Within r²SCAN, cleavage on the (111) plane of Al in Fm-3m (cut between atomic planes 2.30 Å apart) is found to have a cohesive stress at a rigid separation of 0.15 Å of 8.01 GPa, a cohesive stress at a rigid separation of 0.3 Å of 12.1 GPa, a cohesive stress at a rigid separation of 0.45 Å of 13.6 GPa, a cohesive stress at a rigid separation of 0.49 Å of 13.7 GPa, a cohesive stress at a rigid separation of 0.6 Å of 13.3 GPa and a cohesive stress at a rigid separation of 0.8 Å of 11.5 GPa.
Cleavage through a sheet of Os on Cu sites in the (111) plane of Cu in Fm-3m (4.52 Os per nm² or 1 per 4 primitive cells of the plane, neutral cell, cut between atomic planes 2.06 Å apart) was studied in r²SCAN, where its cohesive stress at a rigid separation of 0.25 Å equals 22.0 GPa, its cohesive stress at a rigid separation of 0.45 Å equals 25.9 GPa, its cohesive stress at a rigid separation of 0.65 Å equals 24.6 GPa, its cohesive stress at a rigid separation of 0.9 Å equals 20.1 GPa, its cohesive stress at a rigid separation of 1.4 Å equals 11.6 GPa and its cohesive stress at a rigid separation of 2.2 Å equals 4.17 GPa.
(111) cleavage through a layer of substitutional C on Si sites in Si (silicon) in Fd-3m (carbon sheet concentration 1.95/nm², equivalent to 1 in every 4 primitive planar cells, neutral supercell, split at an interlayer distance of 2.36 Å) was studied in r²SCAN, where its cohesive stress at a rigid separation of 2.2 Å equals 2.64 GPa.